Simulation summary

Formula; Space group; Case; Functional; Remark; Result
NaBe4As3; P4/mmm; neutral Be vacancy, 64-atom cell; DFT-r2SCAN; -; "average outward relaxation of the first-neighbor shell around the defect -0.026 angstrom; displacement d_max of the most displaced host atom 0.176 angstrom"
Rb2OsF6; P-3m1; neutral F vacancy, 27-atom cell; DFT-r2SCAN; -; "average outward relaxation of the first-neighbor shell around the defect -0.091 angstrom; displacement d_max of the most displaced host atom 0.362 angstrom"
F4HLi5; R-3m; neutral lithium monovacancy (site 2 of 3), 40 atoms per supercell; DFT-r2SCAN; -; "average outward relaxation of the first-neighbor shell around the defect 0.105 angstrom; displacement d_max of the most displaced host atom 0.161 angstrom"
Pd4Si2Sr; P4_2/mnm; neutral strontium monovacancy, 28 atoms per supercell; DFT-r2SCAN; -; "average outward relaxation of the first-neighbor shell around the defect -0.048 angstrom; displacement d_max of the most displaced host atom 0.331 angstrom"
Au2CoInPd; P3m1; neutral indium monovacancy, 30 atoms per supercell; DFT-r2SCAN; -; "average outward relaxation of the first-neighbor shell around the defect -0.045 angstrom; displacement d_max of the most displaced host atom 0.234 angstrom"
RuCo7Si8; R3; neutral Si vacancy (site 4 of 4), 32-atom cell; DFT-r2SCAN; doubtful: the result may have an error that comes from the set-up or the analysis; average outward relaxation of the first-neighbor shell around the defect -0.013 angstrom
ordered CaMg0.5Zn1.5; P6_3/mmc; neutral antisite zinc on the calcium sublattice, 36 atoms per supercell; DFT-r2SCAN; -; "average outward relaxation of the first-neighbor shell around the defect -0.020 angstrom; displacement d_max of the most displaced host atom 0.863 angstrom"
CdZn6Se7; R3m; neutral Se vacancy (site 6 of 7), 42-atom cell; DFT-r2SCAN; -; "average outward relaxation of the first-neighbor shell around the defect -0.085 angstrom; displacement d_max of the most displaced host atom 0.896 angstrom"
La2Pd9Zr; P4/mmm; neutral palladium monovacancy (site 4 of 4), 24 atoms per supercell; DFT-r2SCAN; -; "average outward relaxation of the first-neighbor shell around the defect -0.020 angstrom; displacement d_max of the most displaced host atom 0.114 angstrom"
HfSc2Zn6; P6/mmm; neutral zinc monovacancy, 27 atoms per supercell; DFT-r2SCAN; -; "average outward relaxation of the first-neighbor shell around the defect 0.011 angstrom; displacement d_max of the most displaced host atom 0.210 angstrom"
YRhBi2; P4/nmm; neutral Rh vacancy, 32-atom cell; DFT-r2SCAN; -; "average outward relaxation of the first-neighbor shell around the defect -0.015 angstrom; displacement d_max of the most displaced host atom 0.216 angstrom"
F6IrLi; R-3; neutral antisite lithium on the iridium sublattice, 32 atoms per supercell; DFT-r2SCAN; -; "average outward relaxation of the first-neighbor shell around the defect -0.022 angstrom; displacement d_max of the most displaced host atom 0.630 angstrom"